First-principles data

At the LAK with a full core hole on r2SCAN geometries level, an O atom (neighbours Ga at 1.81 Å (which has 4 O), Ga at 1.86 Å (3 O), In at 2.14 Å (6 O); 3.06 Å from the defect) at an O vacancy (charge 0; the missing O was bonded to 1 Ga and 2 Zn; nearest metals Ga at 1.4 Å, Zn at 1.8 Å, Ga at 2.9 Å, Zn at 3.1 Å and Ga at 3.8 Å) in a-InGaZnO4 at a low density of 5.53 g/cm³ (broadening width 1 eV, energies corrected to reproduce the experimental peak in ZnO) (remark: not checked against measurements; a learned potential made the glass) shows an O K-edge absorption intensity at the top of peak 1 of 3 (as a cross section) of 0.65 Mb, an O K-edge XANES peak height (absolute cross section, 2nd of 3 peaks) of 1.04 Mb and an O K-edge XANES peak cross-section (peak 3 of 3) of 0.37 Mb.

At the r2SCAN with a full core hole level, an O atom (neighbours Zn at 1.86 Å (which has 4 O), Zn at 1.99 Å (4 O), Zn at 2.01 Å (4 O), Zn at 2.18 Å (5 O)) in amorphous In-Ga-Zn oxide (In:Ga:Zn = 1:1:2) (defect-free, quenched sample 6, 1 eV broadening, energy scale calibrated to ZnO's measured peak) (remark: not checked against measurements; a learned potential made the glass) shows an O K-edge absorption intensity at the top of peak 1 of 3 (as a cross section) of 1.07 Mb, an O K-edge XANES peak height (absolute cross section, 2nd of 3 peaks) of 0.59 Mb and an O K-edge XANES peak cross-section (peak 3 of 3) of 0.49 Mb.

At the r2SCAN with half a core hole level, an O atom (neighbours Ga at 1.86 Å (which has 4 O), Ga at 1.92 Å (5 O), In at 2.12 Å (5 O); 3.59 Å from the defect) at an O vacancy (charge 0; the missing O was bonded to 1 In and 2 Ga; nearest metals Ga at 1.5 Å, In at 1.8 Å, Ga at 2.3 Å, Ga at 3.2 Å and Ga at 3.4 Å) in amorphous In-Ga-O with In:Ga = 1:5 (broadening width 1 eV, energies corrected to reproduce the experimental peak in ZnO) (remark: not checked against measurements; a learned potential made the glass) shows an O K-edge absorption intensity at the top of peak 1 of 2 (as a cross section) of 1.02 Mb and an O K-edge XANES peak height (absolute cross section, 2nd of 2 peaks) of 1.30 Mb.

At the r2SCAN with half a core hole level, an O atom (neighbours Ga at 1.91 Å (which has 3 O), Zn at 2.00 Å (4 O), Zn at 2.00 Å (4 O), Zn at 2.17 Å (4 O); 2.48 Å from the defect) at an O vacancy (charge 0; the missing O was bonded to 1 Ga and 3 Zn; nearest metals Ga at 1.4 Å, Zn at 1.7 Å, Zn at 2.0 Å, Zn at 2.3 Å and Zn at 3.4 Å) in amorphous Ga-Zn-O with Ga:Zn = 1:5 (broadening width 1 eV, energies corrected to reproduce the experimental peak in ZnO) (remark: not checked against measurements; a learned potential made the glass) shows an O K-edge absorption intensity at the top of peak 1 of 2 (as a cross section) of 1.24 Mb and an O K-edge XANES peak height (absolute cross section, 2nd of 2 peaks) of 0.86 Mb.